Computed values

* Cd3ZnS4 [P3m1], Mn substituting for Zn (site 1 of 2), 1 in 6: DFT-r2SCAN lattice parameter a 4.071 angstrom, lattice parameter c 26.76 angstrom, doped-site bond distance d_avg, averaged over the 4 nearest neighbours 2.481 angstrom, volume change per atom 0.427 %
* HfAs [R3m, No. 160]: SOGGA density of states within about 0.4 eV of the Fermi energy 0.272 states/eV per atom